We ran BEEF-vdW on Cu2CdSnSe3Te (#8) and found that its GH is 18.12 GPa, its VRH Young's modulus is 47.95 GPa, its νH is 0.323, its polycrystalline longitudinal sound velocity is 3.569 km s⁻¹, its speed of sound (shear waves, polycrystal) is 1.824 km s⁻¹ and its Debye characteristic temperature from elastic data is 201.4 K. When MgScCu2 (#194) is calculated with PET-OMAD-S (machine-learned potential), the GH is 37.63 GPa, the VRH Young's modulus is 98.29 GPa, the elastic stiffness constant C11 is 135.0 GPa, the elastic stiffness constant C12 is 62.88 GPa, the elastic stiffness constant C13 is 50.13 GPa and the elastic stiffness constant C33 is 164.6 GPa. When MoCu2Al (#123) is calculated with SevenNet-l3i5 (machine-learned potential), the GH is 59.96 GPa, the VRH Young's modulus is 158.1 GPa, the elastic stiffness constant C11 is 200.7 GPa, the elastic stiffness constant C12 is 118.9 GPa, the elastic stiffness constant C13 is 123.9 GPa and the elastic stiffness constant C33 is 171.9 GPa. When Cs3RbNa2Sb2 (#156) is calculated with SG4, the GH is 7.68 GPa, the VRH Young's modulus is 18.92 GPa, the elastic stiffness constant C11 is 25.18 GPa, the elastic stiffness constant C12 is 8.05 GPa and the elastic stiffness constant C13 is 6.74 GPa. When Mg3HgO4 (#47) is calculated with SevenNet-0 (machine-learned potential), the GH is 34.12 GPa, the VRH Young's modulus is 94.91 GPa, the νH is 0.391, the polycrystalline longitudinal sound velocity is 5.523 km s⁻¹, the speed of sound (shear waves, polycrystal) is 2.339 km s⁻¹ and the Debye characteristic temperature from elastic data is 351.5 K. When Pb3GeS3Se (#47) is calculated with PET-OMAD-S (machine-learned potential), the GH is 26.54 GPa, the VRH Young's modulus is 68.76 GPa, the νH is 0.295, the polycrystalline longitudinal sound velocity is 3.543 km s⁻¹, the speed of sound (shear waves, polycrystal) is 1.909 km s⁻¹ and the Debye characteristic temperature from elastic data is 217.6 K. We ran PET-MAD-S 1.6+D3(BJ) (machine-learned potential) on LuHAt2 (#194) and found that its GH is 20.39 GPa, its VRH Young's modulus is 50.93 GPa, its elastic stiffness constant C11 is 97.37 GPa, its elastic stiffness constant C12 is 28.38 GPa, its elastic stiffness constant C13 is 8.98 GPa and its elastic stiffness constant C33 is 45.39 GPa. We ran DFT (PBEsol) on LiAlSiSe4 (#82) and found that its GH is 16.96 GPa, its VRH Young's modulus is 42.75 GPa, its elastic stiffness constant C11 is 46.85 GPa, its elastic stiffness constant C12 is 11.51 GPa and its elastic stiffness constant C13 is 27.91 GPa.